Calculated properties

formula; system; method; remark; closest O···H contact, O of the molecule to H of an inhibitor [Å]; elevation of the precursor's Mo above the highest non-hydrogen atom of the undisturbed layer [Å]; net molecular charge in the adsorbed state (Bader partitioning) [e]
W(110) (clean surface); "Mo(CO)6 adsorbed on a full inhibitor layer of (dimethylamino)dimethyl(octyl)silane (bound by SiMe2(nOct)(NMe2) → SiC11H26N* + CH3*; 1.3 per nm²), 1.48 nm² cell"; r²SCAN+rVV10; it binds more strongly between the inhibitors; 2.63; 0.0; -0.04
TiN (100), bare; "Mo(CO)6 adsorbed on a full inhibitor layer of 1,2,4-triazole (bound by triazole → C2H2N3* + ½ H2; 5.6 per nm²), 1.78 nm² cell"; r²SCAN+rVV10; -; 2.44; 3.5; -0.01